DFT (PBE) gives Ir3Sc in P63/mmc a density ρ of 16.75 g/cm³, a ΔE vs. competing phases of 62 meV atom⁻¹, an energy of cohesion of 7.07 eV/atom and a N(E_F) of 0.87 per eV per atom. DFT (PBE) gives Bi2HgIn6 in R-3m a density ρ of 8.22 g/cm³, a ΔE vs. competing phases of 43 meV atom⁻¹, an energy of cohesion of 2.08 eV/atom and a N(E_F) of 0.47 per eV per atom. r²SCAN+rVV10 predicts that Cs4O4Th in C2/m has a density ρ of 6.12 g/cm³, a ΔE vs. competing phases of -20 meV atom⁻¹ and an energy of cohesion of 4.56 eV/atom. DFT (PBE) predicts that B2SeY in I4/mmm has a density ρ of 5.03 g/cm³, a ΔE vs. competing phases of 387 meV atom⁻¹, an energy of cohesion of 5.49 eV/atom and a N(E_F) of 0.54 per eV per atom. r²SCAN+U gives CoO5Sr3 in P63 a density ρ of 4.76 g/cm³ and a ΔE vs. competing phases of 25 meV atom⁻¹. DFT (PBE) predicts that VMnRu2 in Fm-3m has a density ρ of 9.45 g/cm³, a ΔE vs. competing phases of -1 meV atom⁻¹, an energy of cohesion of 5.84 eV/atom and a N(E_F) of 0.76 per eV per atom. r2SCAN meta-GGA predicts that ordered Cd0.75Zn0.25Te0.5Se0.5 in Pc has a density ρ of 5.62 g/cm³, a ΔE vs. competing phases of 23 meV atom⁻¹ and an energy of cohesion of 2.45 eV/atom. r2SCAN meta-GGA predicts that BeNi4V in P4/nmm has a density ρ of 8.04 g/cm³, a ΔE vs. competing phases of 12 meV atom⁻¹, an energy of cohesion of 4.80 eV/atom and a N(E_F) of 0.49 per eV per atom. r²SCAN+rVV10 predicts that Ag2K2SiTe4 in P2/c has a density ρ of 4.92 g/cm³, a ΔE vs. competing phases of 1 meV atom⁻¹ and an energy of cohesion of 3.11 eV/atom. r²SCAN+rVV10 predicts that Bi2CdO6 in P-31m has a density ρ of 8.31 g/cm³, a ΔE vs. competing phases of 70 meV atom⁻¹ and an energy of cohesion of 3.63 eV/atom. r2SCAN meta-GGA predicts that Cl8Na2Ti3 in R-3m has a density ρ of 2.54 g/cm³, a ΔE vs. competing phases of 20 meV atom⁻¹ and an energy of cohesion of 3.93 eV/atom. r2SCAN meta-GGA gives BaMg2P2 in P-3m1 a density ρ of 3.28 g/cm³, a ΔE vs. competing phases of -116 meV atom⁻¹ and an energy of cohesion of 3.58 eV/atom. r2SCAN meta-GGA gives Mg2N5NbTi2 in I41/a a density ρ of 5.18 g/cm³, a ΔE vs. competing phases of 55 meV atom⁻¹, an energy of cohesion of 5.82 eV/atom and a N(E_F) of 0.30 per eV per atom. r²SCAN+rVV10 predicts that LiScSe2 in Cmme has a density ρ of 4.31 g/cm³, a ΔE vs. competing phases of 34 meV atom⁻¹ and an energy of cohesion of 4.61 eV/atom. rev-vdW-DF2 predicts that ClPdS in C2/m has a density ρ of 4.51 g/cm³ and a ΔE vs. competing phases of 16 meV atom⁻¹. r²SCAN+rVV10 predicts that CsFeMnTe3 in C2221 has a density ρ of 5.08 g/cm³ and an energy of cohesion of 3.42 eV/atom.